First-principles data

AlSiTe in R3̄m by DFT (LDA) => electron effective mass m* 0.44 m₀